Calculated properties

r²SCAN+U and HSE06 run on cobalt hydroxide phosphate (Pnnm) finished: ε_inf = 2.90, ionic permittivity = 3.49, index of refraction = 1.70, Δn = 0.030, sub-gap reflectivity R = 0.068, αe = 9.37 Å³ per formula unit
DFT-HSE06 run on Ho2Te4O11 (C2/c) finished: ε_inf = 4.22, index of refraction = 2.05, Δn = 0.273, sub-gap reflectivity R = 0.119, αe = 30.2 Å³ per formula unit